Computed values

SevenNet-l3i5+D3(BJ) (machine-learned potential) gives gray arsenic (ε = +2.4% along [1-100], all other strain components zero) a lowest ω_opt(Γ) (< 0 if imaginary) of 164.6 cm⁻¹. GGA-PBE gives a freestanding sheet of BiSbTe₃ a lowest ω_opt(Γ) (< 0 if imaginary) of 40.25 cm⁻¹. PET-MAD-S 1.6+D3(BJ) (machine-learned potential) gives SnSSe (space group #164) (+1% (0001) biaxial strain) a lowest ω_opt(Γ) (< 0 if imaginary) of 26.31 cm⁻¹. r²SCAN gives the tantalum niobium arsenide TaNbAs₂ (space group #44) a lowest ω_opt(Γ) (< 0 if imaginary) of 132.2 cm⁻¹.